Calculated properties

r²SCAN gives stannite-type Cu2ZnSiS4 a bulk modulus B of 88 GPa. r²SCAN predicts that Mg3Si2O5(OH)4 (space group P31m) has a bulk modulus B of 70 GPa.